Computed values

We ran MS-B86bl on a (11-20)-oriented surface of Hf₂ZrNbN₄ (R-3m) (film 6.3 angstroms in thickness) and found that its density of states within about 0.2 eV of the Fermi level is 0.483 states/eV per atom.
When the (100) surface of NiAl2 (I4/mmm) (4.0 Å film) is calculated with HSE03 (remark: doubtful: it includes the strain energy of another functional's geometry), the surface energy is 1.54 J/m2.
We ran SevenNet-0+D3(BJ) (machine-learned potential) on Bi₄Sb₂SeTe₈ (Cm) and found that its volume is 32.3 Å³/atom.
When a neutral vacant Sr site in SrPdAg₄ (F-43m) (24-atom supercell, elemental reference states) is calculated with MACE-MPA-0 (machine-learned potential), the formation energy is 3.04 eV.
We ran r2SCAN on Ti substituting for Zr in Zr₄Ru₇Si₆ (Im-3m) (1-in-8 replacement) and found that its density of states within about 0.4 eV of the Fermi level is 0.601 states/eV per atom.
When Si substituting for Sn in BiGaSnTe (R3m) (1 in 7) is calculated with rVV10, the density of states within about 0.4 eV of the Fermi level is 0.160 states/eV per atom.
When a neutral O vacancy (4-fold site) in BaMnS2O8 (P321) (36-atom cell) is calculated with r2SCAN+rVV10, the calculated widest gap near the Fermi level is 3.768 eV and the calculated gap between filled and empty levels is 3.768 eV.
When a (100)-oriented surface of Sr₂Ca₂Mg (I4/mmm) (film 8.3 angstroms in thickness) is calculated with PBEsol, the density of states within about 0.2 eV of the Fermi level is 1.460 states/eV per atom.
We ran HSE06 on a (11-20)-oriented surface of Ni₂CuIn₂ (P3m1) (film 4.2 angstroms in thickness) and found that its density of states within about 0.2 eV of the Fermi level is 0.486 states/eV per atom.
We ran mBEEF on the (100) surface of Ni2CuAl (I4/mmm) (9.3 Å film) (remark: doubtful: it includes the strain energy of another functional's geometry) and found that its surface energy is 2.12 J/m2.
We ran EAM (force field) on TaW₂Mo₈ (C2/m) (remark: without LO-TO splitting) and found that its highest zone-center phonon is 261 cm-1.
We ran SG4 on neutral Li at an interstitial site in Al₃P₂As (Pm) (48-atom supercell) and found that its calculated widest gap near the Fermi level is 1.013 eV and its calculated gap between filled and empty levels is 0.000 eV.
We ran PET-OMat-S (machine-learned potential) on MnCoGe (Pnma) and found that its formation energy is -0.22 eV/atom.
We ran r2SCAN+D3(BJ) on a neutral vacant Ca site in CaInN (P4/nmm) (24-atom supercell) and found that its density of states within about 0.4 eV of the Fermi level is 0.252 states/eV per atom.
When Na₅AuBr₃Cl (Cm) is calculated with PET-MAD-S 1.6 (machine-learned potential), the bulk modulus is 22 GPa.
When Pb substituting for Mn in quadruple perovskite YMn₃Al₄O₁₂ (1-in-6 replacement) is calculated with PBEsol+DMFT (remark: not the ground state), the largest lasting moment of a d shell in the paramagnet is 3.977 μB and the largest instantaneous moment of a d shell is 4.052 μB.
We ran DD-RSH-CAM on 3R beta-CuCNS (R3m) and found that its calculated widest gap near the Fermi level is 4.461 eV and its calculated gap between filled and empty levels is 4.461 eV. Experimentally, it has an optical gap of 3.6 eV (β, p-type, absorption edge at 345 nm, diffuse reflectance).
When a neutral vacant Zr site (8-fold site) in Zr₅Sb₃ (P6₃/mcm) (32-atom simulation cell, Zr-rich chemical potentials) is calculated with PBEsol, the formation energy is 1.25 eV.
When V₃WAl₂C₂ (P3m1) is calculated with PBEsol, the lowest optical phonon at the zone centre (negative if imaginary) is 90.42 cm⁻¹.
We ran HSE06 on the (010) surface of Nb2WMo3 (Cmmm) (6.7 Å film) and found that its calculated band gap is 0.00 eV.
When a (101) film of Pt3Ga (about 9 Å thick, with Ni for the outermost Pt) is calculated with PBEsol, the mean distance to the nearest neighbour is 2.554 Å, the height between the outermost atoms is 6.615 Å and the distance from a replaced site to the nearest atom of the rest of the film is 2.546 Å.
When TiIrGe (P-6m2) is calculated with r2SCAN+SOC, the density of states within about 0.4 eV of the Fermi level is 0.618 states/eV per atom.
When a (110)-oriented surface of Ti₂Pd₂AlSb (I-42d) (film 4.3 angstroms in thickness) is calculated with r2SCAN, the work function is 4.24 eV.
We ran r2SCAN on a neutral O vacancy (site 2 of 4) in YScGe2O7 (C2) (33-atom cell, from the pure elements) and found that its formation energy is 4.28 eV.